Simulation summary

According to r2SCAN+rVV10, the (101̄4) Na₆Bi₂O surface in R3̄, rhombohedral has a surface energy of 0.4 J/m2.